First-principles data

Calculations on Pd3Ta4Te16 (space group C2/m, monoclinic) (structure optimized with r2SCAN, axes chosen so that a > c > b) with HSE06 + Boltzmann transport with a constant relaxation time (remark: the same calculation in r2SCAN missed its lab check on Hall coefficients for a constant mean free path; without dispersion, so weakly bound layers or chains may lie too far apart; the mean Hall coefficient's sign depends on the scattering that is assumed; may not be converged; so anisotropic that a polycrystal's value can lie far from the mean) yield a 295 K ordinary Hall coeff. (low field, avg. over directions, − for electrons, + for holes) of 2.82 ×10⁻¹⁰ m³/C.